r2SCAN+U shifted to the HSE06 gap predicts that V6O11F [Pm] has a 589 nm refractive index for polarization 30° off the c-axis of 2.09, a refractive index n along [010] at λ = 589 nm of 2.59 and a refractive index at 589 nm in a direction 11° from the a axis of 2.70.